According to HSE06, a freestanding sheet of MoTe2 (molybdenum ditelluride) has an IP of 5.19 eV.
At the optB88-vdW level, a freestanding sheet of ordered MoTe1.5S0.5 (biaxial in-plane strain ε = +2.4%) (remark: doubtful) shows an IP of 4.80 eV.
According to revPBE, a sheet of Hf2ZrTi2S10 has an IP of 6.04 eV.
At the PBE level, a freestanding sheet of ordered InSe0.5S0.5 (remark: doubtful) shows an IP of 6.39 eV.
According to PBE+D3, a freestanding sheet of InS (indium monosulfide) (biaxial in-plane strain ε = +2.4%) has an IP of 6.13 eV.
According to HSE06, a freestanding sheet of ordered Sn0.75Ge0.25S2 (uniaxial strain of +3% parallel to the shortest primitive vector) (remark: doubtful: the step to a band edge, which was taken from another method's bands, may not hold here) has an IP of 7.33 eV.
At the PBEsol level, a sheet of HfZrSe4 (+0.8% biaxial strain in its plane) shows an IP of 5.60 eV.
At the PBEsol level, a freestanding sheet of GaSe (gallium selenide) (biaxial in-plane strain ε = +4%) shows an IP of 5.72 eV.
At the TPSS level, a freestanding sheet of MoO3 (molybdenum trioxide) (biaxial in-plane strain ε = +1%) shows an IP of 8.59 eV.
At the PW91 level, a sheet of PtTe2 shows an IP of 4.67 eV.